C15H15FN2OS in Cc by r2SCAN+rVV10 → shear modulus 4.7 GPa, Young's modulus 12.5 GPa, Poisson ratio 0.33, density 1.52 g/cm³, hydrostatic bulk modulus 12.0 GPa, universal anisotropy index 17
Ca2Rh3CuGe4 in P-4m2 by r2SCAN meta-GGA → quadrupole coupling size (Cu) 16.6 MHz, highest NQR line (Cu) 8.30 MHz
YbAu3Ga7 in R-3c by r2SCAN meta-GGA → unscreened plasma energy of free electrons 3.71 eV, least unscreened plasma energy over polarisations 3.01 eV, lowest plasmon 14.40 eV, plasmonic quality −ε1/ε2 at 633 nm 0.26, sunlight absorbed by an opaque piece 33 %, daylight through a 10 nm film 13 %
Sn4Pt3MgLa2 in P-4m2 by r2SCAN meta-GGA → interband ε2 (3 eV) 11, interband ε2 (5 eV) 8.0